Computed values

Compound & Symmetry & Theory & Density of electronic states g(E) within roughly 0.2 eV on either side of the Fermi level [states/eV per atom] \\
\hline
hexagonal YNiIn & No. 194 & MS0 & 0.642 \\